We ran ωB97X-D3(BJ) on gaseous TiCl2(OMe)2⁺ (doublet, cation of: dichlorodimethoxotitanium) and found that its lowest Hirshfeld spin population on one methoxo ligand is 0.04 and its highest Hirshfeld spin population on one methoxo ligand is 0.95.
We ran ωB97X-D3(BJ) on gaseous HfCl2(OMe)2⁺ (doublet, cation of: dichlorodimethoxohafnium) and found that its lowest Hirshfeld spin population on one methoxo ligand is 0.03 and its highest Hirshfeld spin population on one methoxo ligand is 0.95.